Computed values

Formula, Symmetry, Theory, Energy of mixing from MgZnO2 and MgCdO2 in the Pm structure [meV/atom]
Mg3ZnCd2O6, Pm, BLYP, 1.974